formula, symmetry, theory, result
Na₃MnH₈, I-42m, r2SCAN + spin-orbit coupling, SOC-induced valence-band spin splitting 0.00 meV; conduction-band spin splitting Δ_c 0.00 meV
Hf₂Mn₃Ge, R-3m, DFT (r2SCAN), unscreened Drude plasma energy 3.13 eV; energy of the lowest-lying plasmon 18.34 eV; LSPR quality factor −ε′/ε″ (λ = 633 nm) 0.05; α_s (opaque sample) 44 %; visible light transmittance of a 10 nm film 25 %; average interband ε₂ between 800 and 2500 nm 38
HfNbRu₂, Pmma, DFT (r2SCAN), free-carrier plasma frequency 4.17 eV; rms band velocity at the Fermi level 3.90 ×10⁵ m/s; interconnect figure of merit ρλ 12.5 ×10⁻¹⁶ Ω m²; minimum plasma frequency 2.56 eV; ħω_p (max) 4.84 eV; ρλ product along the best axis 9.05 ×10⁻¹⁶ Ω m²
Sc2Hf3ZrN6, C2/m, DFT (r2SCAN), mean Bader effective charge Q_B of Sc 1.76 e; mean Bader effective charge Q_B of Hf 2.13 e; mean Bader effective charge Q_B of Zr 1.97 e; mean Bader effective charge Q_B of N -1.98 e
LaCoNiAs₂, P4/nmm, DFT (r2SCAN), nearest-neighbour Co–As distance 2.35 Å; nearest-neighbour Ni–As distance 2.46 Å; nearest-neighbour La–Ni distance 3.16 Å
SnF₄, I4/mmm, GW (G₀W₀@r2SCAN), calculated E_gap 7.7 eV
Hf₂PtAu₆, C2/m, DFT (r2SCAN), real permittivity ε′ at 633 nm 4.0; imaginary part of the relative permittivity at 633 nm 22
BaSeF₆, R-3m, DFT (r2SCAN), energy separation ΔE to the next valence band 1.99 eV
YCu8Zn4, I4/mmm, DFT (r2SCAN), free-carrier plasma frequency 5.71 eV; rms band velocity at the Fermi level 7.25 ×10⁵ m/s; interconnect figure of merit ρλ 11.6 ×10⁻¹⁶ Ω m²; minimum plasma frequency 5.12 eV; ħω_p (max) 5.98 eV; ρλ product along the best axis 10.6 ×10⁻¹⁶ Ω m²
Mn₂PdO₆, C2/m, r2SCAN+U+rVV10, electron effective mass along the b axis 1.1 m_e; electron effective mass m_e* at 3° from the (001) normal 1.5 m_e; electron effective mass in a direction tilted 3 degrees from the a axis 8.9 m_e
trigonal Na₄Ti₅O₁₂, -, DFT (r2SCAN), calculated E_gap 3.0 eV
C₂₆H₂₆Cu₂N₈O₈, P-1, r2SCAN+rVV10, magnetization 0.034 T
Sr₂Au₇Sn, P-4m2, DFT (r2SCAN), mean Bader effective charge Q_B of Sr 1.49 e; mean Bader effective charge Q_B of Au -0.51 e; mean Bader effective charge Q_B of Sn 0.59 e
NpN₂, Fm-3m, DFT (r2SCAN), neptunium site moment 1.36 μ_B; nitrogen site moment -0.28 μ_B
Rb₃Os₂Br₉, P6₃/mmc, hybrid DFT (HSE06), calculated E_gap 1.6 eV
Ti₂VO₅(OH), P2₁/c, r2SCAN+U shifted to the HSE06 gap, real part of the refractive index at 589 nm with the electric field 31° off the a axis 2.35; index of refraction along b at a wavelength of 589 nm 2.37; refractive index at 589 nm at 28° to the c axis 2.51
KAgMgCl₆, C2, r2SCAN+rVV10, electric field gradient (EFG) V_zz at potassium nuclei -0.95 ×10²¹ V/m²; asymmetry parameter of the electric field gradient at K 0.81; magnitude of e²qQ/h at the K site 1.39 MHz; highest-frequency K NQR line 0.768 MHz; electric field gradient (EFG) V_zz at silver nuclei -16.3 ×10²¹ V/m²; asymmetry parameter of the electric field gradient at Ag 0.00
PbZrV₂O₈, P-3m1, DFT (r2SCAN), energy separation ΔE to the next valence band 0.06 eV
Zn₃(AsO₄)₂·8H₂O, C2/m, r2SCAN+rVV10, C44 28.1 GPa; C55 41.4 GPa; C66 21.7 GPa; C15 12.8 GPa; C25 -2.7 GPa; C35 5.9 GPa
C₁₀H₁₀FNO₃S, P-1, r2SCAN+rVV10, energy above the convex hull 273 meV per atom; cohesive energy (E_coh) 4.85 eV atom⁻¹; ρ 1.60 g/cc
Mg₂SnSiP₄, I-4, DFT (r2SCAN), mean Bader effective charge Q_B of Mg 1.62 e; mean Bader effective charge Q_B of Sn 1.03 e; mean Bader effective charge Q_B of Si 2.14 e; mean Bader effective charge Q_B of P -1.60 e
Ce₃Ni₆Si₂, Im-3m, DFT (r2SCAN), Ce 5d orbital occupancy per atom 2.7; mean energy of the filled cerium 5d states measured from the Fermi level -2.63 eV; Ce 4f orbital occupancy per atom 1.1; mean energy of the filled cerium 4f states measured from the Fermi level -0.86 eV; Ni 3d orbital occupancy per atom 8.8; mean energy of the filled nickel 3d states measured from the Fermi level -2.17 eV
SrGe₂O₅, P-1, r2SCAN shifted to the HSE06 gap, long-wavelength refractive index 1.84; ε_∞ 3.37; refractive index at 589 nm 1.86; long-wavelength refractive-index anisotropy 0.037; birefringence (λ = 589 nm) 0.038; constringence 47
Hf2Mo3Si4, P21/c, DFT (r2SCAN), average interband ε₂ between 800 and 2500 nm 42
Ni₂AsSe₃, P-3m1, r2SCAN+rVV10, real permittivity ε′ at 633 nm -6.8; imaginary part of the relative permittivity at 633 nm 23
HfVGa, I4/mmm, DFT (r2SCAN), magnitude of m_s(V) with SOC 1.50 μ_B
Ta₂RuPd₆, C2/m, DFT (r2SCAN), real permittivity ε′ at 633 nm 1.9; imaginary part of the relative permittivity at 633 nm 26
Zr2MoGe6, C222, DFT (r2SCAN), Zr 4d orbital occupancy per atom 3.3; mean energy of the filled zirconium 4d states measured from the Fermi level -2.43 eV; Mo 4d orbital occupancy per atom 5.4; mean energy of the filled molybdenum 4d states measured from the Fermi level -2.33 eV; Ge 4s orbital occupancy per atom 1.4; mean energy of the filled germanium 4s states measured from the Fermi level -8.54 eV
Fr2SiAs2, Ibam, r2SCAN+rVV10, electric field gradient (EFG) V_zz at francium nuclei -14.5 ×10²¹ V/m²; asymmetry parameter of the electric field gradient at Fr 0.80; electric field gradient (EFG) V_zz at silicon nuclei -0.35 ×10²¹ V/m²; asymmetry parameter of the electric field gradient at Si 0.83; electric field gradient (EFG) V_zz at arsenic nuclei -16.4 ×10²¹ V/m²; asymmetry parameter of the electric field gradient at As 0.97
Sr₃Pt₈Ga, R3m, DFT (r2SCAN), formation enthalpy -0.8 eV atom⁻¹
Sm3Rh4Sn13, Pm-3n, DFT (r2SCAN), shear modulus 47.8 GPa; Young's modulus of elasticity 122 GPa; Poisson's coefficient ν 0.28; ρ 8.72 g/cc; bulk modulus 93.3 GPa; universal elastic anisotropy index 0.07
NH₄NaMnP₂O₇·3H₂O, Cc, r2SCAN+U, C44 21.9 GPa; C55 28.3 GPa; C66 28.2 GPa; C15 -2.5 GPa; C25 -2.1 GPa; C35 -0.6 GPa